Task: estimate the PBEsol result for a Mo substitutional on Nb in orthorhombic Hf2ZrNbN4 in #25 (sublattice concentration 1/4).
Answer: density of states N(E) averaged over approximately EF ± 0.4 eV 0.348 states/eV per atom

Q: What does LDA give for a neutral Al vacancy (next to 1 N) in Ga4Al3N3P4 in Cm (42-atom cell) (remark: doubtful)?
A: The total spin moment ms of the cell is 0.000 Bohr magnetons and the largest on-site spin moment is 0.000 Bohr magnetons.

Q: What does revTPSS give for a neutral Bi-site vacancy in tetragonal Ba2CuBiO6 in #139 (cell size N_atoms = 40) (remark: doubtful: the moment doesn't fit the electron count, so bands are partly filled on this k-mesh)?
A: The computed electronic gap between occupied and empty levels is 0.000 eV.

Task: estimate the HSE06 result for the (100) surface of CdNiF4 in Cmmm (10.4 Å film).
Answer: IP 9.30 eV

Q: What does HSE06 give for orthorhombic Ta2WMn in #51?
A: The density of states N(E) averaged over approximately EF ± 0.2 eV is 0.473 states/eV per atom.

Task: estimate the PBEsol result for a neutral Se-site vacancy (site 2 of 3) in trigonal Cd2Hg2SSe3 in #156 (cell size N_atoms = 32).
Answer: computed widest gap in the density of states around EF 0.552 eV and computed electronic gap between occupied and empty levels 0.552 eV

Task: estimate the r²SCAN result for tetragonal Pt5Al in #123.
Answer: volume 14.9 Å³/atom

Task: estimate the r²SCAN result for a (100)-oriented surface of tetragonal La2YSb2 in #127 (12.5 Å thick film).
Answer: density of states N(E) averaged over approximately EF ± 0.2 eV 1.141 states/eV per atom

Q: What does HSE06 give for monoclinic Pb3MgZnSn3S8 in #8?
A: The computed bandgap energy is 1.08 eV.

Task: estimate the HSE06+D3(BJ) result for a 2D sheet of hexagonal ZrSeTe in #186 (5-layer slab).
Answer: computed Eg (direct) 0.911 eV

Task: estimate the HSE06 result for a (010)-oriented surface of monoclinic CsPdTe in #12 (4.6 Å thick film) (remark: doubtful: it includes the strain energy of another functional's geometry).
Answer: surface energy per unit area 0.46 J m⁻²

Task: estimate the PET-OMat-S (machine-learned potential) result for a (110)-oriented surface of orthorhombic MgVO3 in #63 (18.6 Å thick film).
Answer: surface energy per unit area 1.20 J m⁻²

Q: What does PBEsol give for a (101)-oriented surface of tetragonal ThFe2Ge2 in #139 (3.8 Å thick film)?
A: The density of states N(E) averaged over approximately EF ± 0.2 eV is 0.895 states/eV per atom, the DOS spin polarization near EF is -33.76 % and the largest on-site spin moment is 0.507 Bohr magnetons.

Task: estimate the r²SCAN result for a neutral Hf-on-Zr antisite (next to 4 C and 2 N) in HfZrCN in I-4m2 (32-atom cell, from the pure elements).
Answer: formation energy E_f -0.10 eV

Q: What does r²SCAN give for monoclinic MgZr3Pt2PdIn2 in #8?
A: The unit-cell parameter a is 7.407 angstrom, the b is 13.16 angstrom and the unit cell dimension c is 3.556 angstrom.

Task: estimate the PBEsol result for S substituting for As (site 1 of 4) in Ga2Al2B3As7 in I-4m2 (7.14% S) (remark: doubtful: the moment doesn't fit the electron count, so bands are partly filled on this k-mesh).
Answer: total spin moment ms of the cell 0.528 Bohr magnetons and largest on-site spin moment 0.148 Bohr magnetons

Task: estimate the HSE06 result for ZrMoN in P4/nmm (remark: doubtful: it includes the strain energy of another functional's geometry).
Answer: E_f -1.22 eV per atom

Q: What does r2SCAN+D3(BJ) give for triclinic Y6Ge2SbSe3 in #2?
A: The density of states N(E) averaged over approximately EF ± 0.4 eV is 0.198 states/eV per atom.

Q: What does r2SCAN+SOC give for a (11-20)-oriented surface of rhombohedral Y5P4Sb in #166 (8.0 Å thick film)?
A: The density of states N(E) averaged over approximately EF ± 0.2 eV is 0.120 states/eV per atom.

Task: estimate the HSEsol+SOC result for a (11-20)-oriented surface of rhombohedral InGa3PAs3 in #160 (4.0 Å thick film) (remark: doubtful: it includes the strain energy of another functional's geometry).
Answer: surface energy per unit area 0.56 J m⁻²

Q: What does PBEsol give for the (110) surface of Co4Pt5Zn in P4/mmm (5.7 Å film) (remark: doubtful)?
A: The DOS spin polarization near EF is -60.74 %.

Q: What does HSE06 give for a (101) film of Zr6C2N (about 10 Å thick ({301} on the underlying tetragonal axes))?
A: The computed bandgap energy is 0.00 eV.

Q: What does OFR2 give for a neutral Mg-on-Rh antisite defect (next to 2 In and 6 Mg) in orthorhombic Mg2Rh3In in #65 (54-site supercell, all Δμ = 0 relative to the elemental phases) (remark: doubtful: it includes the strain energy of another functional's geometry)?
A: The formation energy E_f is 0.09 eV.

Q: What does LDA give for the (11-20) surface of SnGe4S2Se3 in R3m (3.9 Å film)?
A: The CBM depth below vacuum is 4.13 eV.